Calculated properties

Compound	Space group	System	Method	Remark	E_form [eV]
Sr2AuIn3	Cm, no. 8	Va_In^{0} defect (site 2 of 3), 24-atom cell, from the pure elements	HSE	doubtful: it includes the strain energy of another functional's geometry	1.5